Computed values

crystal; system; functional; remark; lg(k_fwd/s⁻¹) at 200 °C; lg(k_fwd/s⁻¹) at 300 °C; lg(k_fwd/s⁻¹) at 400 °C; log10 of the site-normalized backward rate constant in s⁻¹ at unit coverages, 300 °C
the reaction PF2* → PF* + F* on Ru(0001); -; harmonic transition-state theory on r2SCAN+rVV10//rev-vdW-DF2; the same calculation in rev-vdW-DF2 missed its lab check on barriers; 5.6; 6.9; 7.8; 4.1
formation of NH2NH* and H* from N2H4* on the Mo(110) slab with Cp preadsorbed at a surface density of 1.7 nm⁻²; 1.75 nm² cell; harmonic transition-state theory on r2SCAN+rVV10//rev-vdW-DF2; the same calculation in rev-vdW-DF2 missed its lab check on clean surfaces' barriers; 9.6; 10.2; 10.6; -2.9
CNH2* → CNH* + H* on Rh(111); -; harmonic transition-state theory on RPBE//rev-vdW-DF2; -; -2.1; 0.4; 2.2; 2.4